Simulation summary

prereaction complex for gas-phase formation of Ga(CH3CH2O)(CH3)2 and CH4 from Ga(CH3)3 and CH3CH2OH by protonolysis, singlet; PBE0-D3(BJ)//ωB97X-D3(BJ) (remark: not checked against measurements); enthalpy at 298 K relative to the separated reactants: -49.4 kJ/mol
product complex of the gas-phase abstraction Ir(EtCp)(CO)2 + O → Ir(cyclo[C(CHCH3)CHCHCHCH])(CO)2 + OH, triplet; PBE0-D3(BJ)//ωB97X-D3(BJ) (remark: not checked against measurements); enthalpy at 298 K relative to the separated reactants: -124.3 kJ/mol
product complex of the gas-phase reaction Ti(N(CH3)2)4 + SiH3NHSiH3 → Ti(N(SiH3)2)(N(CH3)2)3 + HN(CH3)2, singlet; second reactant: a molecular model of an imide bridge; surface modeled: silicon nitride; r2SCAN-D4//ωB97X-D3(BJ) (remark: not checked against measurements); enthalpy at 298 K relative to the separated reactants: -56.5 kJ/mol
reactant complex of the gas-phase oxidative addition Ru(chd)(CO)2 + HBr → RuH(chd)Br(CO)2, singlet; chd: 1,3-cyclohexadiene; r2SCAN-D4//ωB97X-D3(BJ) (remark: not checked against measurements); enthalpy at 298 K relative to the separated reactants: -46.2 kJ/mol
product adduct in the gas-phase ligand-exchange reaction of WO(CH3)3F with Al(CH3)3 to give WO(CH3)4 and Al(CH3)2F, singlet; PW6B95-D3(BJ)//ωB97X-D3(BJ) (remark: not checked against measurements); enthalpy at 298 K relative to the separated reactants: -130.0 kJ/mol
the reactant complex of the gas-phase abstraction Sc(acac)3 + OH → Sc(CH3C(O)CHC(CH2)O)(acac)2 + H2O, doublet; acac: acetylacetonate; PBE0-D3(BJ)//ωB97X-D3(BJ) (remark: not checked against measurements); enthalpy at 298 K relative to the separated reactants: -43.4 kJ/mol
reactant complex of the gas-phase protolysis TaH3Cp2 + HBr → TaH3CpBr + CpH, singlet; PW6B95-D3(BJ)//ωB97X-D3(BJ) (remark: not checked against measurements); enthalpy at 298 K relative to the separated reactants: -32.3 kJ/mol
the product complex of the gas-phase ligand exchange Ir(hfac)(CO)2 + Zn(C2H5)2 → Ir(C2H5)(CO)2 + Zn(C2H5)(hfac), singlet; hfac: hexafluoroacetylacetonate; PBE0-D3(BJ)//ωB97X-D3(BJ) (remark: not checked against measurements); enthalpy at 298 K relative to the separated reactants: -58.4 kJ/mol
an intermediate of the gas-phase ligand exchange ScCp2Cl + AlH3 → ScHCpCl + AlH2Cp, singlet, with both the old and the new bonds; r2SCAN-D4//ωB97X-D3(BJ) (remark: not checked against measurements); enthalpy at 298 K relative to the separated reactants: -86.1 kJ/mol
reactant complex of the gas-phase abstraction MoH2(EtCp)2 + OH → MoH2(cyclo[C(CHCH3)CHCHCHCH])(EtCp) + H2O, doublet; ωB97M-V//ωB97X-D3(BJ) (remark: not checked against measurements); enthalpy at 298 K relative to the separated reactants: -137.2 kJ/mol
product adduct in the gas-phase ligand-exchange reaction of WH3Cl3 with AlH3 to give WH4Cl2 and AlH2Cl, singlet; PW6B95-D3(BJ)//ωB97X-D3(BJ) (remark: not checked against measurements); enthalpy at 298 K relative to the separated reactants: -226.5 kJ/mol
reactant complex of the gas-phase abstraction Cu(dmap)2 + OH → Cu(CH3N(CH2)CH2CH(CH3)O)(dmap) + H2O, singlet; dmap: 1-dimethylamino-2-propoxide; PW6B95-D3(BJ)//ωB97X-D3(BJ) (remark: not checked against measurements); enthalpy at 298 K relative to the separated reactants: -94.4 kJ/mol